Simulation summary

Formula, Case, Theory, Remark, HOMO level of the slab's upper half relative to vacuum [eV], LUMO level of the upper half of the slab relative to vacuum [eV]
"AlN(0001) having three Al–NH2 and one Al–NH3 per four top-layer Al atoms, with 6.0 Al–NH2 per nm² then converted to Al–F", cell area 1.00 nm², r2SCAN+rVV10, the polar slab has an unscreened field, -5.73, -1.49
rearranged F-bearing amorphous HfO2 surface at an adsorbed HF coverage of 1.7 nm⁻², cell area 1.20 nm², HSE06//r2SCAN+rVV10, "a rebuilt layer, which a real surface needn't reach; one patch of a glass that a learned potential made", -7.77, -2.31
"initially bare α-quartz SiO2(0001), closed by siloxane bridges, after adsorbing 0.7 HF per nm²", 1.44 nm² cell, HSE06//r2SCAN+rVV10, "a rebuilt layer, which a real surface needn't reach", -9.51, -1.41
clean surface of amorphous InGaZnO4 following hydrogen adsorption to a coverage of 15.5 atoms/nm², cell area 1.16 nm², HSE06//r2SCAN+rVV10, "a rebuilt layer, which a real surface needn't reach; electrons probably enter the slab's conduction band, so it's sensitive to the cell and method; one patch of a glass that a learned potential made", -4.55, -3.94
"a rearranged form of amorphous Al2O3 with OH, after adsorbing 0.9 HCl per nm²", 1.11 nm² cell, HSE06//r2SCAN+rVV10, "a rebuilt layer, which a real surface needn't reach; one patch of a glass that a learned potential made", -7.47, -2.23
"rearranged fluorinated wurtzite-type ZnO(10-10) with surface F, after 2-for-1 replacement of oxygen by fluorine (2.2 O replaced per nm²)", cell area 1.34 nm², r2SCAN+rVV10, "a rebuilt layer, which a real surface needn't reach", -7.76, -5.84
"initially bare Si0.5Ge0.5(100), with buckled dimers (p(2×2)), after adsorbing 1.6 HF per nm²", cell area 1.23 nm², HSE06//r2SCAN+rVV10, one random arrangement of the alloy; r2SCAN+rVV10 missed its lab check on level shifts, -5.70, -4.80
"Si(110), with one H on each top Si atom, after adsorbing 4.8 HF per nm²", 1.25 nm² cell, HSE06//r2SCAN+rVV10, "a rebuilt layer, which a real surface needn't reach; r2SCAN+rVV10 missed its lab check on level shifts", -6.34, -3.99
"hydroxylated bixbyite In2O3(111), with 3.4 bridging OH per nm², after adsorbing 4.5 HCl per nm²", 1.78 nm² cell, HSE06//r2SCAN+rVV10, "a rebuilt layer, which a real surface needn't reach", -8.12, -4.39
"fluorinated MgO(111) with 13.1 bridging F atoms per nm², in which 3.3 O atoms per nm² are then each replaced by 2 F", cell area 0.92 nm², r2SCAN+rVV10, "a rebuilt layer, which a real surface needn't reach", -7.84, -2.00
"initially bare bixbyite Y2O3(111), after adsorbing 1.5 HF per nm²", 1.94 nm² cell, r2SCAN+rVV10, -, -5.63, -1.34
"4H-SiC(0001), with one H on each top Si atom, after adsorbing 4.1 H per nm²", cell area 0.98 nm², r2SCAN+rVV10, "a rebuilt layer, which a real surface needn't reach; on the hexagonally stacked one of this polytype's two terraces; this method missed its lab check on level shifts", -5.84, -2.86
"hydroxylated rutile SnO2(110), with 4.7 terminal OH and 4.7 bridging OH per nm², after adsorbing 0.8 HF per nm²", cell area 1.29 nm², r2SCAN+rVV10, sensitive to the slab's thickness, -7.59, -5.30
anatase TiO2(101) with 7.8 HBr per nm² adsorbed on the clean surface, cell area 1.16 nm², r2SCAN+rVV10, "a rebuilt layer, which a real surface needn't reach", -7.40, -5.94
"F-exchanged β-Si3N4(0001) (initially 6.0 OH and 6.0 NH per nm², 6.0 OH per nm² replaced by F)", cell area 1.50 nm², HSE06//r2SCAN+rVV10, the starting surface has a lower form, -6.91, -0.90
clean InP(110) surface after uptake of 2.7 Cl atoms/nm², cell area 1.47 nm², HSE06//r2SCAN+rVV10, "a rebuilt layer, which a real surface needn't reach; r2SCAN+rVV10 missed its lab check on level shifts", -6.42, -4.50